With r²SCAN+U+rVV10, we obtain for Br6CrIn2Sr (P-1) a 300 K effective density of valence-band states NV of 1.2e+20 cm^-3, an energy separation to the next valence band of the same spin of 0.49 eV and an absolute energy difference between the majority- and minority-spin VBMs of 0.79 eV. Calculations on Cu3O14P4 (P-1) with DFT (r2SCAN) yield a 300 K effective density of valence-band states NV of 5e+20 cm^-3, an energy separation to the next valence band of the same spin of 0.05 eV and an absolute energy difference between the majority- and minority-spin VBMs of 0.03 eV. With r²SCAN+U, we obtain for K3Ni2O6Pa (C2/m) a 300 K effective density of valence-band states NV of 1.8e+20 cm^-3, an energy separation to the next valence band of the same spin of 0.03 eV and an absolute energy difference between the majority- and minority-spin VBMs of 0.29 eV. With r²SCAN+rVV10, we obtain for Cs3Ho3PuS8 (R-3m) a 300 K effective density of valence-band states NV of 7.3e+19 cm^-3, an energy separation to the next valence band of the same spin of 0.00 eV and an absolute energy difference between the majority- and minority-spin VBMs of 0.42 eV. Calculations on CeK2O4Pu (P2/m) with r²SCAN+U yield a 300 K effective density of valence-band states NV of 2e+21 cm^-3 and an energy separation to the next valence band of the same spin of 0.00 eV. With r²SCAN+U, we obtain for manganic fluoride (P321) a 300 K effective density of valence-band states NV of 1e+20 cm^-3, an energy separation to the next valence band of the same spin of 0.22 eV and an absolute energy difference between the majority- and minority-spin VBMs of 2.41 eV. Calculations on C36H28CuN2O2 (P-1) with r²SCAN+rVV10 yield a 300 K effective density of valence-band states NV of 2.5e+20 cm^-3, an energy separation to the next valence band of the same spin of 0.19 eV and an absolute energy difference between the majority- and minority-spin VBMs of 0.11 eV. Calculations on C32H22Cd2N6O14 (P-1) with r²SCAN+rVV10 yield a 300 K effective density of valence-band states NV of 1.4e+21 cm^-3 and an energy separation ΔE to the next valence band of 0.00 eV.